Calculations on the reaction N-H* + Hf(NMe2)4 → N-Hf(NMe2)3* + HNMe2 (Hf(NMe2)4 = tetrakis(dimethylamido)hafnium) at a full inhibitor layer of octylphosphonic acid (bound by OctPO3H2 + NH2* → PC8H18O3* + NH3; 4.3 per nm²), less one molecule per cell, on amorphous Si₃N₄ with surface densities of 4.3 NH₂ and 4.3 NH per nm² (1.16 nm² cell, gas at 10 Pa) with transition-state theory on rev-vdW-DF2//r²SCAN+rVV10 (remark: not checked against measurements; from a constrained structure, not a true saddle; its edge-sharing tetrahedra may be unusually reactive; one patch of a glass that a learned potential made; the reference layer relaxed to a lower form; the slab has a lower form; with estimated vibrations) yield a log k (base 10, k in s⁻¹) for the surface reaction from the adsorbed state at 250 °C of -44.8.

With transition-state theory on rev-vdW-DF2//r²SCAN+rVV10, we obtain for the reaction HfCp(NMe2)3 → Hf(C5H5)(NMe2)2* + NMe2* (HfCp(NMe2)3 = (cyclopentadienyl)tris(dimethylamido)hafnium) at a full inhibitor layer of isopropanol (bound by iPrOH → C3H7O* + ½ H2; 3.4 per nm²), less one molecule per cell, on pristine Cu(111) (1.48 nm² cell, gas at 10 Pa) (remark: not checked against measurements; a lower path may exist; the inhibitors move aside, over an unknown barrier; with estimated vibrations) a log k (base 10, k in s⁻¹) for the surface reaction from the adsorbed state at 250 °C of -13.9.

With transition-state theory on HSE06-D3(BJ)//r²SCAN+rVV10, we obtain for the reaction O-H* + AlMe2(OiPr) → O-AlMe2* + iPrOH (AlMe2(OiPr) = isopropoxodimethylaluminium) at a full inhibitor layer of (dimethylamino)trimethylsilane (bound by SiMe3(NMe2) + H* → SiC3H9* + C2H7N; 2.7 per nm²) on amorphous Al₂O₃ surface bearing 7.2 OH groups per nm² (1.11 nm² cell, gas at 10 Pa) (remark: not checked against measurements; one patch of a glass that a learned potential made; the slab has a lower form; the top may be a constrained point on the way into the layer; with estimated vibrations) a log k (base 10, k in s⁻¹) for the surface reaction from the adsorbed state at 250 °C of 2.7, a log10 of the reverse rate constant in s⁻¹ at 250 °C of 2.6 and a log10 of the reactive sticking coefficient at 250 °C of -6.9.

Calculations on the reaction HfCl4 → HfCl3* + Cl* at a full inhibitor layer of (dimethylamino)dimethyl(3,3,3-trifluoropropyl)silane (bound by SiMe2(C2H4CF3)(NMe2) → SiC6H13NF3* + CH3*; 1.3 per nm²), less one molecule per cell, on bare W(110) (1.48 nm² cell, gas at 10 Pa) with transition-state theory on optB88-vdW//r²SCAN+rVV10 (remark: not checked against measurements; with estimated vibrations) yield a log k (base 10, k in s⁻¹) for the surface reaction from the adsorbed state at 250 °C of 10.4.

With transition-state theory on rev-vdW-DF2//r²SCAN+rVV10, we obtain for the reaction SiMe2(nOct)(NMe2) → C12H28NSi* + H* (by C-H scission, with the H going to the surface's N; SiMe2(nOct)(NMe2) = (dimethylamino)dimethyl(octyl)silane) on pristine (100) surface of TiN (1.78 nm² cell, gas at 10 Pa) (remark: this method missed its lab check on sticking probabilities; crowded by its periodic images; with estimated vibrations) a log k (base 10, k in s⁻¹) for the surface reaction from the adsorbed state at 250 °C of 2.3.

Calculations on the reaction O-[C3H9Si]* + Y(MeCp)3 → O-Y(MeCp)2* + [C3H9Si]MeCp (Y(MeCp)3 = tris(methylcyclopentadienyl)yttrium) at a full inhibitor layer of (dimethylamino)trimethylsilane (bound by SiMe3(NMe2) + H* → SiC3H9* + C2H7N; 2.5 per nm²), less one molecule per cell, on amorphous HfO₂ surface bearing 6.7 OH groups per nm² (1.19 nm² cell, gas at 10 Pa) with transition-state theory on HSE06-D3(BJ)//r²SCAN+rVV10 (remark: not checked against measurements; a higher saddle may lie on the way; a spectator ligand has slipped on or left its metal; one patch of a glass that a learned potential made; with estimated vibrations) yield a log k (base 10, k in s⁻¹) for the surface reaction from the adsorbed state at 250 °C of -24.4.

With transition-state theory on optB88-vdW//r²SCAN+rVV10, we obtain for the reaction N-H* + Ru(EtCp)2 → N-Ru(EtCp)* + EtCpH (Ru(EtCp)2 = bis(ethylcyclopentadienyl)ruthenium) at a full inhibitor layer of (dimethylamino)trimethylsilane (bound by SiMe3(NMe2) + H* → SiC3H9* + C2H7N; 2.5 per nm²), less one molecule per cell, on amorphous Si2N2O with 1.7 NH2, 3.4 OH and 3.4 NH per nm² (1.18 nm² cell, gas at 10 Pa) (remark: not checked against measurements; its edge-sharing tetrahedra may be unusually reactive; one patch of a glass that a learned potential made; the slab has a lower form; with estimated vibrations) a log k (base 10, k in s⁻¹) for the surface reaction from the adsorbed state at 250 °C of -12.0.

With transition-state theory on HSE06-D3(BJ)//r²SCAN+rVV10, we obtain for the reaction Cl* + MoOCl4 → MoOCl5* (bound by one of its O in the place of that Cl) on Si(100) (2×1) reconstructed surface with every dimer atom capped by one Cl (1.18 nm² cell, gas at 10 Pa) (remark: r2SCAN+rVV10 missed its lab check on sticking probabilities; with estimated vibrations) a log k (base 10, k in s⁻¹) for the surface reaction from the adsorbed state at 250 °C of 0.5.

With transition-state theory on optB88-vdW//r²SCAN+rVV10, we obtain for the reaction MoCl5 → MoCl5* (in which the surface's Si-Ge bond parts) on Si0.5Ge0.5(100)-(2×1), with one H on each dimer atom (1.22 nm² cell, gas at 10 Pa) (remark: r2SCAN+rVV10 missed its lab check on sticking probabilities; a structure isn't fully relaxed; one random arrangement of the alloy; other bonds change too; with estimated vibrations) a log k (base 10, k in s⁻¹) for the surface reaction from the adsorbed state at 250 °C of 3.1.

With transition-state theory on rev-vdW-DF2//r²SCAN+rVV10, we obtain for the reaction [C2H5S]* + Ru(tmm)(CO)3 → [C2H5S]Ru(tmm)(CO)2* + CO (Ru(tmm)(CO)3 = tricarbonyl(trimethylenemethane)ruthenium) at a full inhibitor layer of diethyl sulfide (bound by Et2S → C2H5S* + C2H5*; 2.5 per nm²) on pristine Ru(0001) (1.57 nm² cell, gas at 10 Pa) (remark: not checked against measurements; an unconfirmed saddle; with estimated vibrations) a log k (base 10, k in s⁻¹) for the surface reaction from the adsorbed state at 250 °C of 0.9.

With transition-state theory on ωB97M-V//r²SCAN+rVV10, we obtain for the reaction Ge-H* + SiCl4 → Ge-SiCl3* + HCl on Ge(100) (2×1) reconstructed surface with every dimer atom capped by one H (1.28 nm² cell, gas at 10 Pa) (remark: r2SCAN+rVV10 missed its lab check on sticking probabilities; with estimated vibrations) a log k (base 10, k in s⁻¹) for the surface reaction from the adsorbed state at 250 °C of -7.2.

With transition-state theory on HSE06-D3(BJ)//r²SCAN+rVV10, we obtain for the reaction Ru(tmm)(CO)3 → Ru(tmm)(CO)2* + CO (Ru(tmm)(CO)3 = tricarbonyl(trimethylenemethane)ruthenium) at a full inhibitor layer of phenylphosphonic acid (bound by PhPO3H2 + OH* → PC6H6O3* + H2O; 3.4 per nm²), less one molecule per cell, on amorphous SiO₂ surface bearing 4.1 OH groups per nm² (1.45 nm² cell, gas at 10 Pa) (remark: not checked against measurements; a higher saddle may lie on the way; an upper limit; from a constrained structure, not a true saddle; one patch of a glass that a learned potential made; the constraint may raise the top; the slab has a lower form; with estimated vibrations) a log k (base 10, k in s⁻¹) for the surface reaction from the adsorbed state at 250 °C of -19.8.

Calculations on the reaction O-H* + MoO2Cl2 → O-MoOCl2(OH)* on GaN(0001) with 75% of the surface Ga atoms bearing OH and 25% bearing H₂O (1.05 nm² cell, gas at 10 Pa) with transition-state theory on rev-vdW-DF2//r²SCAN+rVV10 (remark: this method missed its lab check on sticking probabilities; includes a rearrangement of the surface; other bonds change too; the polar slab has an unscreened field; the slab has a lower form; with estimated vibrations) yield a log k (base 10, k in s⁻¹) for the surface reaction from the adsorbed state at 250 °C of 6.8.

With transition-state theory on rev-vdW-DF2//r²SCAN+rVV10, we obtain for the reaction HfCl4 → HfCl3* + Cl* at a full inhibitor layer of aniline (bound by aniline + OH* → C6H6N* + H2O; 4.2 per nm²), less one molecule per cell, on Cu₂O(100) with 5.6 bridging OH/nm² (model of native copper oxide) (1.43 nm² cell, gas at 10 Pa) (remark: not checked against measurements; a lower path may exist; from a constrained structure, not a true saddle; the top may be a constrained point on the way into the layer; with estimated vibrations) a log k (base 10, k in s⁻¹) for the surface reaction from the adsorbed state at 250 °C of 6.8 and a log10 of the reverse rate constant in s⁻¹ at 250 °C of 1.1.

Calculations on the reaction Mo(cht)(CO)2* + H2 → MoH(CO)2(cht·H)* (with further changes of bonds) on amorphous Ta₂O₅ with 4.7 OH/nm² after Mo(cht)(CO)₃ → Mo(cht)(CO)₂* + CO (1.27 nm² cell, gas at 10 Pa) with transition-state theory on optB88-vdW//r²SCAN+rVV10 (remark: not checked against measurements; a higher saddle may lie on the way; one patch of a glass that a learned potential made; other bonds change too; the slab has a lower form) yield a log k (base 10, k in s⁻¹) for the surface reaction from the adsorbed state at 250 °C of -4.9.

With transition-state theory on optB88-vdW//r²SCAN+rVV10, we obtain for the reaction MoO2Cl2 → MoOCl2* + O* on bare NiSi(010) surface, indexed in Pnma with b as the shortest axis (1.13 nm² cell, gas at 10 Pa) (remark: r2SCAN+rVV10 missed its lab check on sticking probabilities; a structure isn't fully relaxed; includes a rearrangement of the surface; other bonds change too; the adsorbed molecule has a nearly broken bond; the slab has a lower form) a log k (base 10, k in s⁻¹) for the surface reaction from the adsorbed state at 250 °C of -1.5.